First-principles data

r2SCAN run on La3MnGaS7 (space group P63) finished: me* = 4.90 mₑ
r2SCAN run on Li4CaP2 (space group R-3m) finished: me* = 0.47 mₑ
r²SCAN+rVV10 run on C17H16OS (space group P-1) finished: me* = 6.20 mₑ
r²SCAN+rVV10 run on Ag3Se8Y3Zr (space group R-3m) finished: me* = 1.10 mₑ